Crystal & Space group & System & Functional & Vacuum work function [eV] & experiment \\
\hline
(001) ThCr2Si2-type Ir₂NdSi₂ surface & - & another cut & r²SCAN & 2.5 & - \\
(10-10) LaOs surface & #194 & - & LDA & 2.5 & - \\
(111) Ga₃Ge₄Pt₃ surface & #229 & - & r²SCAN & 4.4 & - \\
(001) Mn₄N₅Sc surface & #87 & - & r²SCAN & 3.6 & - \\
Ni4Ga2Ge5 & R-3m & (11-20) surface, no spin & GGA-PBEsol & 4.7 & - \\
SrSnAs2 & R-3m & (0001) surface & r²SCAN & 4.0 & - \\
LiPdBi & P63/mmc & (10-12) surface & r2SCAN+rVV10 & 4.1 & - \\
MnFeCo2 & P4/mmm & (210) surface & r²SCAN & 4.1 & - \\
(012) BeSb₂Sr₂ surface & #59 & - & r2SCAN+rVV10 & 3.3 & - \\
Ti5Si3 & P63/mcm & (11-22) surface & GGA-PBEsol & 4.0 & Ti5Si3 (P63/mcm): work function 3.71 eV \\
Zr3Ni2Si3 & Cmcm & (041) surface, no spin & r²SCAN & 3.5 & - \\
(112) Ba₂Bi surface & #139 & - & r2SCAN+rVV10 & 2.5 & - \\
(01-13) Hf₂N surface & #164 & - & r²SCAN & 3.6 & - \\
(211) Ag₂Hg₂NbSnZr₁₄ surface & #84 & - & r2SCAN+rVV10 & 3.6 & - \\
TaTe2 & P-62c & (0001) surface & r2SCAN+rVV10 & 5.1 & - \\
(114) NbRe₄V₃ surface & #139 & - & r²SCAN & 4.8 & - \\
(021) GaOs₄Sc₅ surface & #65 & - & r²SCAN & 3.6 & - \\
(001) Cs₃Nb₈O₁₂ surface & #139 & - & r²SCAN & 0.7 & - \\
(111) Al₃Pa surface & #221 & - & r²SCAN & 3.7 & - \\
(101) HfNi surface & #62 & no spin & r²SCAN & 3.2 & - \\
(10-12) Ga₃Ta surface & #191 & - & r²SCAN & 4.1 & - \\
RbPd2Sb2 & C2/m & (001) surface & r2SCAN+rVV10 & 1.5 & - \\
(015) CN₆Ti₄ surface & #71 & - & r²SCAN & 3.9 & - \\
Er4Ir7Ge6 & Im-3m & (211) surface & r²SCAN & 4.0 & - \\